At the ab initio molecular dynamics (r2SCAN, at a learned potential's melting point) level, LaTiGe3 (space group P63/mmc) (temperature: melting, phases: both) shows a solid-phase volume V_s at the calculated T_m (AIMD) of 21.54 Å3/atom.
According to ab initio molecular dynamics (r2SCAN, at a learned potential's melting point), Sc4NiZn (space group F-43m) (temperature: melting, phases: both) has a solid-phase volume V_s at the calculated T_m (AIMD) of 20.61 Å3/atom.